First-principles data

crystal & space group & case & theory & result \\
\hline
orthorhombic Ca3Ni2O7(110) & Cmc21 & top layer O (out of CaO), then Ca (out of CaO) and O & r2SCAN & height of occupied surface states above the valence-band maximum (VBM) 0.11 eV; isotropic part of the surface stress tensor (positive for tension) 0.8 N/m \\
tetragonal BaCuTeF(102) & P4/nmm & top layer CuF, then BaTe & r2SCAN & height of occupied surface states above the valence-band maximum (VBM) 0.26 eV; isotropic part of the surface stress tensor (positive for tension) 0.5 N/m \\
orthorhombic ZnSeO3(001) & Pbca & top layer O, then Zn & r2SCAN & height of occupied surface states above the valence-band maximum (VBM) 0.23 eV; energy separation of unfilled surface states below the conduction-band bottom 0.17 eV; isotropic part of the surface stress tensor (positive for tension) -0.3 N/m \\
Ca6MoO8 & I4/mmm & (101) surface, ending in half a plane of Ca over O & r²SCAN+U & height of occupied surface states above the valence-band maximum (VBM) 0.79 eV; energy separation of unfilled surface states below the conduction-band bottom 0.29 eV; isotropic part of the surface stress tensor (positive for tension) -0.2 N/m \\